Simulation summary

r²SCAN+rVV10 run on monoclinic Hf1 Lu2 S6 Sn1 (#6) finished: net spin moment = 0.00 μB/atom
DFT (r2SCAN) run on triclinic Ge8 In2 N14 Pb1 Sr1 (#1) finished: net spin moment = 0.00 μB/atom
r²SCAN+U run on monoclinic Cr1 Ni15 O32 Si8 (#12) finished: net spin moment = 0.04 μB/atom
r²SCAN+rVV10 run on monoclinic Al3 As1 S3 (#7) finished: net spin moment = 0.00 μB/atom
DFT (r2SCAN) run on Sc4Ta2B6N3 (P-3m1) finished: net spin moment = 0.00 μB/atom
hybrid DFT (HSE06) run on tetragonal O1 Se1 Zn2 (#122) finished: net spin moment = 0.00 μB/atom
r²SCAN+rVV10 run on C15 PrOs₂ (remark: 4f moments left out) finished: net spin moment = 0.00 μB/atom; vs observed: PrOs2 (P63/mmc): saturation moment per atom = 0.487 μB
DFT (r2SCAN) run on orthorhombic Al1 O4 V2 (#74) finished: net spin moment = 0.00 μB/atom